{"compound": "dangling bond on a Ge atom back-bonded to three O atoms near the interface between nitrided GeO2 and Ge(001)", "system": "5.1 Å into the amorphous GeO2 from interface 1, total charge +1, reaction: Ge-H + H on an anion → bare Ge + H2", "method": "DFT-HSE06", "remark": "one path at one site in one model; not checked against measurements", "E_IS − [E(DB⁰) + E(H2, gas) + E(h⁺ at Ge VBM)] [eV]": -1.06}